{"compound": "Ca2B2SiO7", "space_group": "P-421m, no. 113", "system": "-2% strain applied along the [100] axis", "method": "GLLB-SC", "remark": "doubtful", "directionally averaged hole effective mass (harmonic mean) [m₀]": 3.603}
{"compound": "C6H8O4", "space_group": "P1, no. 1", "system": "at 2 GPa", "method": "r²SCAN", "directionally averaged hole effective mass (harmonic mean) [m₀]": 3.724}
{"compound": "Pb3Cd2S5", "space_group": "I4/mmm, no. 139", "system": "(100) in-plane biaxial strain of +1.5%, no out-of-plane cell relaxation", "method": "LDA", "directionally averaged hole effective mass (harmonic mean) [m₀]": 0.261}
{"compound": "Li2Ga2Se3Te", "space_group": "C2, no. 5", "method": "LDA", "directionally averaged hole effective mass (harmonic mean) [m₀]": 0.393}
{"compound": "KFeAlH6", "space_group": "P312", "method": "r²SCAN", "remark": "doubtful", "directionally averaged hole effective mass (harmonic mean) [m₀]": 9.171}
{"compound": "LiS (lithium persulfide)", "space_group": "P63/mmc, no. 194", "method": "MS-PBEl", "directionally averaged hole effective mass (harmonic mean) [m₀]": 1.010}
{"compound": "C8H6F4", "space_group": "P-1, no. 2", "method": "r2SCAN+D3(BJ)", "remark": "doubtful", "directionally averaged hole effective mass (harmonic mean) [m₀]": 5.373}
{"compound": "C22H14N2", "space_group": "P21/c, no. 14", "system": "at 1 GPa", "method": "r2SCAN+D3(BJ)", "directionally averaged hole effective mass (harmonic mean) [m₀]": 2.044}
{"compound": "La4Ti3O12", "space_group": "R-3, no. 148", "method": "GGA-PBEsol", "directionally averaged hole effective mass (harmonic mean) [m₀]": 1.249}
{"compound": "Rb3Ag3As2", "space_group": "R-3m, no. 166", "method": "r²SCAN", "remark": "doubtful", "directionally averaged hole effective mass (harmonic mean) [m₀]": 0.892}
{"compound": "Li5HCl4", "space_group": "I4/mmm, no. 139", "method": "r²SCAN", "directionally averaged hole effective mass (harmonic mean) [m₀]": 1.856}
{"compound": "C5H5BrClN", "space_group": "Pca21, no. 29", "system": "at 1.5 GPa", "method": "PBEsol+D3", "remark": "doubtful", "directionally averaged hole effective mass (harmonic mean) [m₀]": 3.558}